Computed values

BaSrO4 in Amm2, 1 + 1 superlattice; HSE06; calculated band gap 4.09 eV
orthorhombic ZrIn in Pnma; PET-OMAD-S (machine-learned potential); volume 22.4 Å³/atom
CuNiMnIn in P4/mmm, 2 + 2 superlattice; PET-OMat-S (machine-learned potential); energy of formation -0.02 eV/atom
tetragonal In₂PAs in P-4m2; GFN1-xTB (tight binding); bulk modulus 60 GPa
tetragonal TiCrN₂ in P4/mmm; PBEsol; net moment 0.62 μB/atom
PtO2, sheet, two layers, turned 180°, O over O; MACE-MPA-0+D3(BJ) (machine-learned potential); binding energy of the two layers 0.454 J/m²
MoSeTe, isolated sheet, two monolayers stacked with a 180° twist, selenium above tellurium; LDA; binding energy of the two layers 0.098 J/m²
trigonal LiAlS₂ in P3m1; PBE; volume 20.2 Å³/atom